formula  symmetry  system  functional  calculated absorber energy bandgap (Eg) in the photodiode [eV]
Ba2InO6Sb  Fm-3m, No. 225  wavelength: 266, thickness: 1200, diameter: 40, bias: 3, gap: HSE06, bands: semilocal  HSE06, with r²SCAN's spin-orbit correction  2.71
chalcopyrite As2GeZn  -  wavelength: 850, thickness: 800, diameter: 10, bias: 2.8, gap: HSE06, bands: hse06  HSE06, with r²SCAN's spin-orbit correction  1.05
ordered Mg0.5Zn0.5Te  I-42d, No. 122  wavelength: 355, thickness: 2000, diameter: 80, bias: 5, gap: HSE06, bands: semilocal  HSE06, with r²SCAN's spin-orbit correction  2.54
O6TeZn3  R-3, No. 148  wavelength: 193, thickness: 1200, diameter: 40, bias: 3, gap: HSE06, bands: semilocal  HSE06, with r²SCAN's spin-orbit correction  3.34
AlAs3AuLi3Zn  C222_1, No. 20  wavelength: 780, thickness: 2500, diameter: 30, bias: 5, gap: HSE06, bands: semilocal  HSE06, with r²SCAN's spin-orbit correction  1.02
GeO8Te2  Cc, No. 9  wavelength: 266, thickness: 1200, diameter: 40, bias: 3, gap: HSE06, bands: semilocal  HSE06, with r²SCAN's spin-orbit correction  3.47
CaN2Sn  Pca2_1, No. 29  -  HSE06, with r²SCAN's spin-orbit correction  2.14
SeTe4  P3_121, No. 152  wavelength: 1000, thickness: 600, diameter: 5, bias: 1.2, gap: HSE06, bands: hse06  HSE06, with r²SCAN's spin-orbit correction  0.62